crystal  case  functional  remark  defect segregation energy with respect to bulk WSi₂ (negative = bound) [eV]
diffusion of the pair of substitutional Zr and a vacancy on Si sites along the (211) twin boundary in C11b WSi2  -  GGA-PBEsol  not checked against measurements; may be too low, as the bulk's cell is small  -3.10
diffusion of the pair of substitutional C and a vacancy on Si sites along the coincidence interface of tetragonal WSi2(110) with Ti-terminated TiN(111)  matched at 4:9 surface cells, rotated by 0.2°, TiN strained by 1.2% and 0.4%  GGA-PBEsol  the same calculation in r2SCAN missed its lab check; an idealized interface  -1.22